Simulation summary

When a neutral S-on-Se antisite in a sheet of NbWS3Se (36-atom cell) is calculated with rev-vdW-DF2, the density of electronic states g(E) within roughly 0.4 eV on either side of the Fermi level is 0.432 states/eV per atom.
When Hg substituting for Zn (site 3 of 3) in Zn7Al intermetallic (P-6m2) (1-in-21 replacement) is calculated with mTASK, the density of electronic states g(E) within roughly 0.4 eV on either side of the Fermi level is 0.181 states/eV per atom.
We ran DFT (PBEsol) on Fe substituting for Ag in PtAg3 intermetallic (Pm-3m) (16.7% Fe substitution) and found that its density of electronic states g(E) within roughly 0.4 eV on either side of the Fermi level is 0.575 states/eV per atom, its spin polarization ratio near the Fermi energy is -55.27 %, its total spin moment m_s of the cell is 3.746 μB and its maximum local spin moment is 3.237 μB.
We ran DFT (PBEsol) on a neutral Np vacancy in NpSi2 (C2/c) (24-atom cell) and found that its density of electronic states g(E) within roughly 0.4 eV on either side of the Fermi level is 1.812 states/eV per atom, its spin polarization ratio near the Fermi energy is 8.13 %, its total spin moment m_s of the cell is 3.897 μB and its maximum local spin moment is 3.364 μB.
When Sb substituting for Se (site 3 of 3) in TaW3S5Se3 (P1) (1-in-6 replacement) is calculated with HSE06+D3(BJ) (remark: doubtful: the cell isn't fully relaxed), the density of electronic states g(E) within roughly 0.4 eV on either side of the Fermi level is 0.304 states/eV per atom.
We ran DFT (r2SCAN) on Pb substituting for As (4-fold site) in CdAs4 (P21/c) (1 in 24) and found that its density of electronic states g(E) within roughly 0.4 eV on either side of the Fermi level is 0.116 states/eV per atom.
We ran SOGGA on Ni6SnSe2 (Cm) and found that its density of electronic states g(E) within roughly 0.4 eV on either side of the Fermi level is 0.738 states/eV per atom.
When Zr substituting for Hf (site 1 of 2) in hafnium tantalum niobium nitride (Hf2TaNb3N6) (P3m1) (1-in-8 replacement) is calculated with r²SCAN+rVV10, the density of electronic states g(E) within roughly 0.4 eV on either side of the Fermi level is 0.251 states/eV per atom.
We ran DFT-LDA on Al substituting for Si (site 2 of 5) in Ge6Si5C (Pm) (1 in 10) and found that its density of electronic states g(E) within roughly 0.4 eV on either side of the Fermi level is 0.149 states/eV per atom.
When Ni6ZnGa8 intermetallic (R-3) is calculated with DFT (PBEsol), the density of electronic states g(E) within roughly 0.4 eV on either side of the Fermi level is 0.332 states/eV per atom, the G_VRH is 69.08 GPa, the aggregate Young's modulus Y (VRH) is 178.5 GPa, the C11 is 225.8 GPa, the C12 is 105.1 GPa and the C13 is 80.16 GPa.
We ran DFT (PBEsol) on a neutral Si-on-Co antisite in LaIrCoSi2 (I-4m2) (25-atom cell) and found that its density of electronic states g(E) within roughly 0.4 eV on either side of the Fermi level is 0.553 states/eV per atom.
We ran DFT (r2SCAN) on Co25Pb2 (Immm) (close pair) and found that its density of electronic states g(E) within roughly 0.4 eV on either side of the Fermi level is 0.808 states/eV per atom, its spin polarization ratio near the Fermi energy is -63.25 % and its maximum local spin moment is 2.003 μB.
We ran BEEF-vdW on the neutral Zn vacancy in Zr2Cu2Zn intermetallic (P4/mbm) (calculated in a cell of 30 atoms) and found that its density of electronic states g(E) within roughly 0.4 eV on either side of the Fermi level is 1.016 states/eV per atom.
When the neutral Ga vacancy (site 3 of 3) in Sr2PtZn3Ga4 intermetallic (P-4m2) (calculated in a cell of 30 atoms) is calculated with DFT (r2SCAN), the density of electronic states g(E) within roughly 0.4 eV on either side of the Fermi level is 0.406 states/eV per atom.
We ran TM on Sb substituting for Ge in La2Cu2GeSn (P-6m2) (1-in-4 replacement) and found that its density of electronic states g(E) within roughly 0.4 eV on either side of the Fermi level is 0.597 states/eV per atom.
We ran rev-vdW-DF2 on neutral Ta on the Mo site (site 2 of 2) in tantalum niobium molybdenum sulfide (TaNbMo2S8) (Pmm2) (calculated in a cell of 24 atoms) and found that its density of electronic states g(E) within roughly 0.4 eV on either side of the Fermi level is 0.505 states/eV per atom.
When TiAuAl2 intermetallic (P4/mmm) is calculated with MS1, the density of electronic states g(E) within roughly 0.4 eV on either side of the Fermi level is 0.453 states/eV per atom.
When NbPd6Zn intermetallic (P4/mmm) is calculated with r²SCAN-L, the density of electronic states g(E) within roughly 0.4 eV on either side of the Fermi level is 0.500 states/eV per atom.
When Nb6RuIn intermetallic (Pm-3) is calculated with vdW-DF-cx, the density of electronic states g(E) within roughly 0.4 eV on either side of the Fermi level is 0.810 states/eV per atom.
When Sr substituting for Ba (7-fold site) in Ba3Zn3Ga intermetallic (P-1) (1-in-12 replacement) is calculated with optB88-vdW, the density of electronic states g(E) within roughly 0.4 eV on either side of the Fermi level is 0.826 states/eV per atom.
We ran DFT (r2SCAN) on neutral Rh on the Al site in RhPtAl2 intermetallic (Cmmm) (calculated in a cell of 32 atoms) and found that its density of electronic states g(E) within roughly 0.4 eV on either side of the Fermi level is 0.304 states/eV per atom.
When La4Po3Te (Pm-3m) is calculated with hybrid DFT (HSE06), the density of electronic states g(E) within roughly 0.4 eV on either side of the Fermi level is 0.656 states/eV per atom, the maximum phonon frequency at Γ (simulation cell) is 134.8 1/cm and the enthalpy of mixing ΔH_mix from the Fm-3m end members LaPo and LaTe is 6.011 meV per atom.
We ran optB88-vdW on magnesium scandium oxide (Mg3Sc6O) (R-3m) and found that its density of electronic states g(E) within roughly 0.4 eV on either side of the Fermi level is 1.311 states/eV per atom.
We ran DFT (PBEsol) on Zn substituting for Sn (site 1 of 2) in TiPt12Sn3 intermetallic (P4/mmm) (1-in-6 replacement) and found that its density of electronic states g(E) within roughly 0.4 eV on either side of the Fermi level is 0.424 states/eV per atom.